orthorhombic Li₃NpO₄ (Fmmm, no. 69) by HSE06+SOC → net moment 0.21 μB per atom
CaBeNH (P3m1) by DFT-r2SCAN → elastic Debye temperature 654.1 K
cubic Yb₃PbC (Pm3̄m, no. 221) by BEEF-vdW → reflectance at 589 nm 34.62 %, refractive index at 589 nm 1.934, extinction coefficient at 589 nm 1.795, refractive index at 193 nm 0.696, extinction coefficient at 193 nm 1.390
Ge5Te6 (R-3m), +1% biaxial strain in the (0001) plane by TASK → density of states within about 0.4 eV of the Fermi level 0.414 states/eV per atom
MgAu2CoC (P4/mmm), on the lattice of MgRh2CoC by DFT-PBEsol → elastic constant C13 186.6 GPa, elastic constant C33 352.6 GPa, elastic constant C44 41.27 GPa, largest spin moment on one atom 0.797 μB, Poisson's ratio (Hill average) 0.391, longitudinal speed of sound in a polycrystal 5.343 km/s
monoclinic HgSnAs (C2, no. 5) by PET-OMat-S (machine-learned potential) → volume 28.7 Å³ per atom
rhombohedral Ru₃Sn₄ (R3̄m, no. 166) by DFT-PBEsol → density of states within about 0.2 eV of the Fermi level 0.576 states/eV per atom, shear modulus (Hill average) 52.24 GPa, Young's modulus (Hill average) 140.7 GPa, elastic constant C11 228.4 GPa, elastic constant C12 112.6 GPa, elastic constant C13 116.7 GPa
cubic IrIn₂ (Fm3̄m, no. 225) by DFT-PBEsol (remark: without LO-TO splitting) → top optical phonon 151 cm⁻¹